Task: estimate the SCAN result for ZnMg5O6 (space group P-4m2, No. 115) (under an applied pressure of 1.5 GPa).
Answer: calculated band gap 2.8 eV